Calculated properties

Within PBEsol+SOC, the (110) facet of C1b MnRhSb (slab thickness = 4.2 Å) is found to have a net moment of 1.36 μB per atom.
A (110) thin film of PtAg (approximately 8 Å thick, {100} in cubic notation, with gold replacing the outermost silver) was studied in rev-vdW-DF2, where its density of states within about 0.2 eV of the Fermi level equals 0.772 states/eV per atom.
Within SOGGA, Ti5O2 [C2/c, no. 15] (remark: doubtful: it includes the strain energy of another functional's geometry) is found to have an energy of formation of -1.68 eV per atom.
Within r2SCAN+rVV10, SrFe2P4 [I4/mmm, no. 139] is found to have a density of states within about 0.4 eV of the Fermi level of 0.526 states/eV per atom.
Within LDA, the (010) facet of Cs2Al2P2S [C2/m, no. 12] (slab thickness = 5.9 Å) is found to have an ionization potential of 3.77 eV.
Within HISS, a neutral gallium vacancy (VGa) (next to 6 Ga) in Zn3Ga5 [R-3m, no. 166] (32-atom supercell) is found to have a density of states within about 0.4 eV of the Fermi level of 0.290 states/eV per atom.
Within r2SCAN, the (010) facet of SrInClBr2 [P21/m, no. 11] (slab thickness = 14.1 Å) is found to have an ionization potential of 5.81 eV.
Within r2SCAN, the (001) surface of NiSeS [P213] (5.7 Å film) is found to have a mean distance to the nearest neighbour of 2.276 Å, a distance between the film's outermost nuclei of 4.495 Å and a shortest distance between two atoms of 2.259 Å.
La2TiN2TeS [I4mm] was studied in r2SCAN, where its volume equals 20.2 Å³ per atom.
Within r2SCAN+rVV10, a neutral hydrogen vacancy (VH) (site 3 of 3) in MnC6N6H8O2 [C2/m, no. 12] (46-atom supercell, referenced to the pure elements) is found to have a defect formation energy of 2.04 eV.
Within PBEsol, the (11-20) surface of NiSiP2 [P3m1] (6.9 Å film) is found to have a surface energy of 1.07 J/m².
Within rev-vdW-DF2, a neutral tantalum vacancy (VTa) (site 3 of 3) in Ta3MoS7Se [R3m, no. 160] (36-atom supercell, referenced to the pure elements) (remark: doubtful: it includes the strain energy of another functional's geometry) is found to have a defect formation energy of 5.70 eV.
Within HSE06, a neutral oxygen vacancy (Vac_{O}) (next to 2 Nb and 1 V) in VNbO4 [Pmma, no. 51] (24-atom supercell) is found to have a density of states within about 0.4 eV of the Fermi level of 0.116 states/eV per atom, a spin polarisation near the Fermi level of 11.70 %, a net spin moment of the cell of 6 μB and a largest spin moment on one atom of 1.391 μB.
Within r2SCAN, a neutral oxygen vacancy (VO) in BaHOCl [Pnma, no. 62] (32-atom supercell) is found to have a mean outward shift of the defect site's first shell of neighbours of -1.053 Å and a largest shift of a host atom of 1.064 Å.
Within HISS, the (110) facet of Rb2ReBr6 [Fm-3m, no. 225] (slab thickness = 11.1 Å) (remark: not the ground state) is found to have an electron affinity of 3.91 eV.
Within HISS, HfTiAu2 [C2/m, no. 12] is found to have a calculated band gap of 0.00 eV.
Vanadium substituting for hafnium in HfPtZn [P-62m, no. 189] (x_V = 16.7%) was studied in r2SCAN (remark: doubtful), where its density of states within about 0.4 eV of the Fermi level equals 0.533 states/eV per atom, its net spin moment of the cell equals 2.3 μB and its largest spin moment on one atom equals 2.190 μB.
Within HSE06, the (101) facet of Cs2IrCl4Br2 [I4/mmm, no. 139] (slab thickness = 11.9 Å) is found to have an electron affinity of 5.28 eV.
Within optB88-vdW, the (010) facet of La3Ni3Ge2 [Cmcm, no. 63] (slab thickness = 10.3 Å) is found to have a work function of 1.78 eV.
A neutral tellurium vacancy (VTe) (site 2 of 4) in MgZn3S2Te2 [P3m1, no. 156] (48-atom supercell) was studied in DD-RSH-CAM, where its calculated widest gap near the Fermi level equals 1.434 eV and its calculated gap between filled and empty levels equals 1.434 eV.
The (001) facet of Al2MoO6 [P42/mnm, no. 136] (slab thickness = 12.9 Å) was studied in HSE06, where its ionization potential equals 6.13 eV.
The (100) facet of Sc2AgGa2 [P4/mbm, no. 127] (slab thickness = 6.7 Å) was studied in LDA, where its work function equals 3.76 eV.
Within r2SCAN, a (111) thin film of DyAl3 (t ≈ 7 Å, outermost Dy atoms replaced with Li) (remark: doubtful) is found to have a net moment of 0.38 μB per atom.
Within vdW-DF2, an ultrathin sheet of HfTeSe4 [P2/m, no. 10] (3-layer) is found to have an ionization potential of 5.90 eV.
Within r2SCAN, sulfur substituting for nitrogen (SN) (4-fold site) in Li3H3N2 [Pm, no. 6] (substituted fraction x = 1/8) (remark: doubtful) is found to have a substitution energy of -0.53 eV.
Within LDA, AlGaSeSTe [Cc, no. 9] is found to have an energy of mixing from Ga2SeSTe and Al2SeSTe in the Cc structure of 8.034 meV/atom.
Within HSE06, baddeleyite-type TiO2 is found to have a calculated band gap of 3.72 eV. As measured, TiO2 (phase not stated) has a band gap of 3.0 eV (bulk).
Zinc substituting for copper (ZnCu) in Zr2CuTe4 [I41/amd, no. 141] (substituted fraction x = 1/4) was studied in AM05, where its density of states within about 0.4 eV of the Fermi level equals 0.504 states/eV per atom.
Sc2CoSiGe [C2/m, no. 12] was studied in r2SCAN, where its density of states within about 0.4 eV of the Fermi level equals 0.598 states/eV per atom, its shear modulus (Hill average) equals 81.52 GPa, its Young's modulus (Hill average) equals 199.9 GPa, its Poisson's ratio (Hill average) equals 0.226, its longitudinal speed of sound in a polycrystal equals 6.739 km/s and its transverse speed of sound in a polycrystal equals 4.008 km/s.
IrPt3Ni3 [R-3, no. 148] was studied in HSE06, where its density of states within about 0.4 eV of the Fermi level equals 0.411 states/eV per atom, its spin polarisation near the Fermi level equals -22.72 % and its largest spin moment on one atom equals 1.240 μB.
Within MS-PBEl, an ultrathin sheet of TaWS4 [Pmmn, no. 59] (2-layer) is found to have a density of states within about 0.2 eV of the Fermi level of 0.380 states/eV per atom.
The (100) facet of CaY2As2 [P4/mbm, no. 127] (slab thickness = 11.6 Å) was studied in HISS, where its calculated band gap equals 0.00 eV.